First-principles data

the study of doping limits (r2SCAN+rVV10, against HSE06's band edges) predicts that Ca6N2Te3 (R-3c) has an n-type doping limit below the conduction band minimum of 0.04 eV and an E_F − E_V at the p-type doping limit of 0.28 eV. the study of doping limits (r2SCAN, against HSE06's band edges) predicts that KCu2PO4 (I4/mcm) has an n-type doping limit below the conduction band minimum of 1.53 eV. the study of doping limits (r2SCAN, against HSE06's band edges) predicts that Pr2MgPdO6 (P21/c) has an n-type doping limit below the conduction band minimum of 1.09 eV and an E_F − E_V at the p-type doping limit of 0.95 eV. the study of doping limits (r2SCAN+rVV10, against HSE06's band edges) predicts that ReTe2 (P-1) has an n-type doping limit below the conduction band minimum of -0.41 eV and an E_F − E_V at the p-type doping limit of -1.06 eV. the study of doping limits (r2SCAN, against HSE06's band edges) predicts that NaLiIn2Te4 (I-4) has an n-type doping limit below the conduction band minimum of 0.47 eV. the study of doping limits (r2SCAN, against HSE06's band edges) gives LiAgCuMg4In2AlS10 (C2) an n-type doping limit below the conduction band minimum of 0.69 eV, an E_F − E_V at the p-type doping limit of 0.87 eV and a lesser of the p-type doping limit above E_V and the n-type doping limit below E_C of 0.69 eV. the study of doping limits (r2SCAN, against HSE06's band edges) predicts that BaSr2Cu2Sc2O5Se2 (I4/mmm) has an n-type doping limit below the conduction band minimum of 2.16 eV. the study of doping limits (r2SCAN+rVV10, against HSE06's band edges) gives ordered Mg0.5Zn0.5Te (R3m) an n-type doping limit below the conduction band minimum of 0.09 eV. the study of doping limits (r2SCAN, against HSE06's band edges) gives Sr10V6O25 (P-6) an n-type doping limit below the conduction band minimum of 0.72 eV. the study of doping limits (r2SCAN, against HSE06's band edges) gives Na2SiP2 (Ibam) an n-type doping limit below the conduction band minimum of -0.26 eV. the study of doping limits (r2SCAN, against HSE06's band edges) predicts that Sr2SnO4 (P42/ncm) has an n-type doping limit below the conduction band minimum of 0.17 eV and an E_F − E_V at the p-type doping limit of 0.95 eV. the study of doping limits (r2SCAN, against HSE06's band edges) predicts that SrHf15O31 (P1) has an n-type doping limit below the conduction band minimum of 0.80 eV and an E_F − E_V at the p-type doping limit of 2.55 eV. the study of doping limits (r2SCAN, against HSE06's band edges) predicts that CuInMo2O8 (P-1) has an n-type doping limit below the conduction band minimum of 1.20 eV. the study of doping limits (r2SCAN, against HSE06's band edges) gives chudobaite Mg5(HAsO4)2(AsO4)2·10H2O an n-type doping limit below the conduction band minimum of 2.22 eV. the study of doping limits (r2SCAN+rVV10, against HSE06's band edges) gives ordered Sr0.25Ca0.75Se (P-3m1) an n-type doping limit below the conduction band minimum of -0.54 eV, an E_F − E_V at the p-type doping limit of -0.67 eV and a larger of the n-type and p-type doping limits of -0.54 eV. the study of doping limits (r2SCAN, against HSE06's band edges) predicts that MgZn5O6 (P63cm) has an n-type doping limit below the conduction band minimum of -1.63 eV and an E_F − E_V at the p-type doping limit of 0.19 eV. the study of doping limits (r2SCAN, against HSE06's band edges) predicts that Mg2Si5N8 (Cc) has an n-type doping limit below the conduction band minimum of 1.00 eV. the study of doping limits (r2SCAN+rVV10, against HSE06's band edges) gives Ga2HfTeSe3 (P3m1) an n-type doping limit below the conduction band minimum of -1.12 eV. the study of doping limits (r2SCAN+rVV10, against HSE06's band edges) gives Ba2HoInSe5 (Cmc21) an n-type doping limit below the conduction band minimum of -0.18 eV and an E_F − E_V at the p-type doping limit of -0.14 eV. the study of doping limits (r2SCAN, against HSE06's band edges) predicts that LaAsP4 (P21/m) has an n-type doping limit below the conduction band minimum of -1.04 eV and an E_F − E_V at the p-type doping limit of -0.40 eV. the study of doping limits (r2SCAN, against HSE06's band edges) predicts that chalcopyrite Ga0.5Al0.5P has an n-type doping limit below the conduction band minimum of -0.53 eV, an E_F − E_V at the p-type doping limit of -0.28 eV and a larger of the n-type and p-type doping limits of -0.28 eV. the study of doping limits (r2SCAN+rVV10, against HSE06's band edges) gives AgCd2InS4 (Cm) an n-type doping limit below the conduction band minimum of 0.28 eV and an E_F − E_V at the p-type doping limit of 0.44 eV. the study of doping limits (r2SCAN, against HSE06's band edges) gives rutile SnO2 (P42/mnm) an n-type doping limit below the conduction band minimum of -2.52 eV and an E_F − E_V at the p-type doping limit of 0.58 eV. the study of doping limits (r2SCAN, against HSE06's band edges) gives Ba2Ag2ZnO2Se2 (Cmce) an n-type doping limit below the conduction band minimum of 0.83 eV and an E_F − E_V at the p-type doping limit of 0.13 eV. the study of doping limits (r2SCAN+rVV10, against HSE06's band edges) gives Rb3VSe4 (Pnma) an n-type doping limit below the conduction band minimum of -0.59 eV. the study of doping limits (r2SCAN, against HSE06's band edges) predicts that Y13Ir3O24 (R-3) has an n-type doping limit below the conduction band minimum of 2.93 eV. the study of doping limits (r2SCAN, against HSE06's band edges) predicts that LiZn6Al17Te32 (P1) has an n-type doping limit below the conduction band minimum of 1.04 eV, an E_F − E_V at the p-type doping limit of 0.71 eV and a lesser of the p-type doping limit above E_V and the n-type doping limit below E_C of 0.71 eV. the study of doping limits (r2SCAN+rVV10, against HSE06's band edges) gives Li4Ca4Sb3As (Pm) an n-type doping limit below the conduction band minimum of -0.27 eV and an E_F − E_V at the p-type doping limit of -0.89 eV. the study of doping limits (r2SCAN+rVV10, against HSE06's band edges) predicts that tetragonal TlInSe2 has an n-type doping limit below the conduction band minimum of -0.22 eV. the study of doping limits (r2SCAN, against HSE06's band edges) predicts that CuHg2BS4 (I-4) has an n-type doping limit below the conduction band minimum of 0.46 eV and an E_F − E_V at the p-type doping limit of 0.12 eV. the study of doping limits (r2SCAN+rVV10, against HSE06's band edges) gives CdIn4Sb4Se (R3m) an n-type doping limit below the conduction band minimum of -0.36 eV and an E_F − E_V at the p-type doping limit of -0.18 eV. the study of doping limits (r2SCAN+rVV10, against HSE06's band edges) gives ordered Hg0.3125Cd0.6875P2 (P1) an n-type doping limit below the conduction band minimum of 0.31 eV and an E_F − E_V at the p-type doping limit of -0.10 eV.